3C-SiC in F-43m, O on C's site, 3C polytype, charge +1, spin 1/2, about Td symmetry; PBEsol on HSE06 geometries (remark: the cell is far too small for this state); total spin population on the C atoms: 0.23 electrons; total spin population on the O atoms: 0.02 electrons; total spin population on the Si atoms: 0.74 electrons